Calculated properties

We ran LAK on r²SCAN geometries on an H atom (neighbours Zn at 1.70 Å (which has 4 O), Zn at 1.93 Å (4 O), In at 2.04 Å (5 O); nearest O at 2.71 and 2.78 Å) at an O vacancy holding one H (charge +1; as H on metal; the missing O was bonded to 2 In and 2 Zn; nearest metals Zn at 1.7 Å, Zn at 2.0 Å, In at 2.1 Å, In at 3.0 Å and In at 3.5 Å) in InGaZnO4 (amorphous, quench rate = 270 K/ps) (remark: such values missed their lab check, which had only other elements; a learned potential made the glass) and found that its ²H quadrupole coupling C_Q (eQV_zz/h) is 0.046 MHz and its electric field gradient asymmetry parameter is 0.82.